gaseous SiHFI, name: fluoroiodosilyl radical; PBE0-D3(BJ)//ωB97X-D3(BJ); adiabatic IP 7.83 eV
the gas-phase reaction WO2F2 + SiH4 → WO2HF + SiH3F; transition-state theory on CCSD(T)//PBE0-D3(BJ) (remark: not checked against measurements); log10 of the effective first-order rate constant in s⁻¹ for 100 Pa of coreactant at 200 °C -4.3; log10 of the effective first-order rate constant in s⁻¹ for 100 Pa of coreactant at 300 °C -3.1; log10 of the effective first-order rate constant in s⁻¹ for 100 Pa of coreactant at 400 °C -2.2
amorphous SiO2 of low density, one CH4 molecule, at one cell's lowest site, centred 3.5 Å from the nearest atom of the undisturbed glass, closest contact H to O 2.76 Å; r2SCAN+rVV10 (remark: not checked against measurements; the glass is a bond-switching model); gas insertion energy E_ins (w.r.t. the free gas, negative for binding) -0.30 eV; ZPE correction to the solution energy 0.03 eV
fluorinated monoclinic ZrO2(-111), with 18.0 F per nm², surface Zr atom (bonded to 3 O and 4 F; 2.3 Å below the surface's top heavy atom; one of 3 alike); PBEsol ΔSCF on r2SCAN+rVV10 geometries (remark: its lab check passed, but had no case like this; the surface is metastable, as it has a lower form; its calibration, in a metal, may not carry over; less sure for a transition metal in a compound); Zr 3d5/2 binding energy (referenced to the vacuum level, calibrated to one measured line) 189.34 eV
gaseous Ga(allyl)2, name: bis(allyl)gallium; binary-encounter-Bethe (BEB) theory on Hartree-Fock orbitals with an ωB97M-V threshold (remark: not checked against measurements); total cross section for ionization by electron impact at 8 eV 0.242 Å²; total cross section for ionization by electron impact at 10 eV 0.930 Å²; total cross section for ionization by electron impact at 12 eV 1.93 Å²; total cross section for ionization by electron impact at 15 eV 3.74 Å²; total cross section for ionization by electron impact at 20 eV 7.53 Å²; total cross section for ionization by electron impact at 30 eV 13.0 Å²
a single Cu adatom on Mo(110) under 1.5% of biaxial tension; RPBE (remark: not checked against measurements); activation energy for adatom hopping along the easiest direction 0.213 eV
tetragonal (P42/nmc) Hf0.5Zr0.5O2 with Ca on 9.38% of the cation sites and compensating vacancies on 4.69% of the O sites, stress-free, one quasi-random Zr15Hf14Ca3O61 cell; HSE06 on r2SCAN+rVV10 geometries (remark: not checked against measurements; a more distorted form of the stress-free polar phase is lower; the tetragonal cell is distorted, and is tetragonal only on average; nearer to cubic than to tetragonal); highest occupied energy level vs. that of the polar Pca2_1 polymorph, aligned on the anions -0.13 eV; conduction-band offset relative to the polar Pca21 phase (anion-aligned) 0.01 eV
a-InGaZnO4, Ga atom (bonded to 4 O; 2.35 Å from the defect) at interstitial H (charge +1; as a hydroxyl; nearest metals Ga at 2.4 Å, Zn at 2.5 Å, In at 2.7 Å, Ga at 2.8 Å and In at 3.1 Å); HSE06 on r2SCAN geometries (remark: such values missed their lab check; a learned potential made the glass); ⁷¹Ga quadrupole coupling constant (C_Q) 23.2 MHz
gas-phase reaction IrHF4 → IrF3 + HF; ωB97M-V//PBE0-D3(BJ) (remark: not checked against measurements; spin-orbit coupling is treated only roughly; a ground state's spin is unsure); 298 K reaction enthalpy 18.9 kJ/mol; ΔG_rxn at 298 K and 1 bar -27 kJ/mol; ΔG_rxn at 500 K and 1 bar -58 kJ/mol; ΔG_rxn at 700 K and 1 bar -88 kJ/mol
near-interface oxygen vacancy in a-SiO2/a-InGaZnO4, depth in a-InGaZnO4 = 6.4 Å, relative to interface 1; r2SCAN (remark: one site in one model; one charge is only metastable; the glass itself may hold the carrier; a nearby site is lower; a lower state of another sort isn't counted; a lower structure may be missing; the same calculation in HSE06 missed its lab check); (+2/+1) charge transition level above the VBM of amorphous InGaZnO4 2.09 eV; (+2/0) charge transition level above the VBM of amorphous InGaZnO4 1.70 eV
vacancy-compensated Lu-doped Pca2₁ ZrO2, Lu on 12.5% of cation sites and vacancies on 3.12% of O sites, zero external stress, one Zr28Lu4O62 SQS supercell, one domain, index 1 for the long axis and 3 for the polar axis, pointing along P relative to fluorite; HSE06 (remark: not checked against measurements; the polar phase is strongly distorted; functionals disagree widely); piezoelectric coefficient e33 -0.24 C m⁻²
a shorted capacitor of tetragonal (P4mm) PbTiO3 (001) between VO2-ended SrVO3(001) electrodes, 17 cation planes thick, ending in PbO, cubic perovskite SrVO3 strained to fit the film, abrupt single-domain model, planes counted from the interface that the polarization points away from; r2SCAN+rVV10 (remark: not checked against measurements); mean net Bader charge on the cations of cation layer 1 1.46 e; mean net Bader charge on the cations of cation layer 2 2.30 e; mean net Bader charge on the cations of cation layer 3 1.43 e; mean net Bader charge on the cations of cation layer 4 2.30 e; mean net Bader charge on the cations of cation layer 5 1.43 e; mean net Bader charge on the cations of cation layer 6 2.30 e
isolated neutral Fe–Y atom pair, lowest state found, E_int/Vnn, with Vnn the nuclear repulsion energy; scalar-relativistic r2SCAN (remark: not checked against measurements); screening function at r = 2 Å -0.000265
bare W(110), O atom (in C5O5W; bonded to C; one of 3 alike) of the adsorbed product of the step W(CO)6 → W(CO)5* + CO*, coverage 0.88 per nm²; r2SCAN ΔSCF on r2SCAN+rVV10 geometries (remark: its lab check passed, but had no case like this; the product may have lower forms); O 1s core-level binding energy relative to EF (calibrated against one experimental peak) 532.37 eV
boron at the coincidence-lattice interface between Ru(0001) and the N-terminated (0001) face of WC-type TaN, solute on the most open Ru site, one per 1.01 nm², 16:13 cell match, 13.9° rotation, TaN strain 2.2% and 2.2%; r2SCAN (remark: not checked against measurements; an idealized interface, with no sites tried inside the TaN); ΔE_seg from a bulk Ru interstitial site (negative = attractive) 0.72 eV
monoclinic HfO2(-111) hydroxylated to 2.3 bridged and 2.3 terminal OH groups/nm², surface O atom (bonded to 3 Hf, and to Si of the adsorbate; 1.0 Å below the adsorbate-free surface's top heavy atom) beside intact adsorbed SiH2(NHtBu)2, adsorption density 0.76 nm⁻²; HSE06 ΔSCF on r2SCAN+rVV10 geometries (remark: its lab check passed, but had no case like this); EB(O 1s) (adsorbate-free surface E_vac = 0, calibrated to one experimental line) 536.01 eV; EB(O 1s) − EB(substrate O 1s) 0.82 eV
CrB-type YSi, single-crystalline, (010) top surface, I ∥ [001], specularity parameter p = 0 at all surfaces; r2SCAN + a Boltzmann size-effect model (remark: not checked against measurements; its bulk resistivity comes from a calculation that missed its lab check); ρ_film (5 nm, 295 K) 17.2 μΩ cm; ρ_film (10 nm, 295 K) 14.5 μΩ cm; ρ_film (20 nm, 295 K) 13.0 μΩ cm
HfSiO4 in I41/amd, La on Hf's site, in its lowest form at each charge; HSE06 (remark: the supercell may bias an open shell's anisotropy; not checked against measurements); algebraically smallest eigenvalue of Pij, the elastic dipole tensor, in the 0 charge state (positive if the crystal expands) 23.7 eV; middle principal value of the elastic dipole tensor Pij at q = 0 (positive = expands the crystal) 27.2 eV; elastic dipole tensor, max. principal value (q = 0, > 0 for expansion) 31.4 eV
4H-SiC in P63mc, Fe on Si's site, 4H polytype, charge +1, spin 3/2, on the hexagonal site of Si, about C3v symmetry, nucleus: C with 3 Si at 1.89 to 1.91 Å and 1 Fe at 1.95 Å, 1.95 Å from the atom with the most spin, mean of 3 alike; HSE06 (remark: the ground state is unsure); smallest-magnitude principal value of the ¹³C hyperfine tensor -2.04 MHz; middle principal component of the carbon-13 HFC tensor (ordered by magnitude) -5.13 MHz; largest-magnitude principal value of the ¹³C hyperfine tensor -17.8 MHz; core-polarization contribution to the ¹³C isotropic hyperfine coupling constant 6.23 MHz
lone copper atom on iridium (111) carrying 25% of a monolayer of carbon; PBEsol (remark: the same calculation in r2SCAN+rVV10 missed its lab check on metal adatoms; the added element's arrangement is assumed); adsorption energy relative to the free atom (negative = bound) -4.157 eV
isolated neutral He–Tl atom pair, lowest state found, referenced to the free atoms; scalar-relativistic Hartree-Fock (remark: not checked against measurements; lacks spin-orbit coupling, which matters here); pair potential V(r) at r = 1.2 Å 12.85 eV; pair potential V(r) at r = 1.3 Å 8.862 eV; pair potential V(r) at r = 1.4 Å 6.200 eV; pair potential V(r) at r = 1.5 Å 4.395 eV; pair potential V(r) at r = 1.6 Å 3.151 eV; pair potential V(r) at r = 1.8 Å 1.660 eV
Ir5/Rh(111), lowest-lying isomer found, unreacted with the support; PBEsol (remark: the same calculation in r2SCAN+rVV10 missed its lab check); binding energy per atom relative to isolated adatoms (positive = bound) 1.17 eV; E_(N−1) + E1 − EN (adsorbed clusters and isolated adatom) 1.78 eV; excess energy per atom relative to the bulk metal 1.36 eV; per-atom atomization energy of the supported cluster, to free atoms and the bare surface 7.02 eV; E_frag (3 + 2 atoms, fragments adsorbed) 2.18 eV
amorphous silicon oxycarbide with 9% C and no H (modelled as Si42C10O64), one Kr atom, at one cell's lowest site, centred 3.48 Å from the nearest atom of the undisturbed glass, closest contact Kr to O 3.49 Å, at rest; r2SCAN+rVV10 (remark: the glass is a bond-switching model); ω_harm of the guest (highest mode, fixed host) 50 cm-1; rigid-host harmonic frequency ω of guest mode 2 (in descending order of frequency) 40 cm-1; 3rd highest harmonic vibrational wavenumber of the guest in the rigid glass 30 cm-1
a regular Al-O bond near the interface of Al2O3 on Ga-terminated GaAs(001), 1.2 Å into the amorphous Al2O3 from interface 1, the upper cation-terminated (001) face of GaAs against Al2O3, total charge 0, reaction: Al-O + HF → Al-F + H-O; RPBE + transition-state theory with a kT/h prefactor (remark: one path at one site in one model; the bonds that change differ from those named; may include a change elsewhere in the stack; not checked against measurements); log10 of the ZPE-corrected reverse rate constant in s⁻¹ at 125 °C -4.3; log10 of the ZPE-corrected reverse rate constant in s⁻¹ at 400 °C 3.0